| Compound | Space group | Case | Theory | Result |
|---|---|---|---|---|
| TiAu4 | Pnma | +1.5% biaxial strain in the (001) plane | SG4 | density of states N(E) averaged over approximately E_F ± 0.4 eV 0.461 states/eV per atom |
| Co3CuSe4S4 | C2/m | +4.5% shear strain between [010] and [100] | r²SCAN | density of states N(E) averaged over approximately E_F ± 0.4 eV 0.473 states/eV per atom; strain energy per atom 2.968 meV per atom; tangential stress 1.228 GPa |
| C14 TaCo2 | P63/mmc | +1.2% biaxial strain in the (10-10) plane | r²SCAN | density of states N(E) averaged over approximately E_F ± 0.4 eV 1.359 states/eV per atom; strain energy per atom 5.086 meV per atom; average in-plane stress (tensile positive) 5.608 GPa |
| Ti5Co6Cu intermetallic | Immm | +3% uniaxial strain along [001] | rMS-RPBEl | density of states N(E) averaged over approximately E_F ± 0.4 eV 0.934 states/eV per atom |